DFT results

- W-doped polar orthorhombic (Pca2_1) HfO2 with W on 12.5% of the cation sites and compensating vacancies on 6.25% of the cation sites, stress-free, single Hf26W4O64 special quasirandom structure, lowest-barrier path found without constraints for polarization reversal in 32 formula units: r²SCAN+rVV10 (remark: the saddle is unconfirmed) volume per cation at the transition state 34.44 Å³, calculated energy band gap (at the transition state) 3.32 eV